Calculated properties

* Mg2Bi2S4BrCl in Cm: DFT-r2SCAN mean distance from the Bi site to its first shell of neighbours 2.747 Å
* RbBiCl3F in Cm: DFT-PBEsol mean distance from the Bi site to its first shell of neighbours 2.277 Å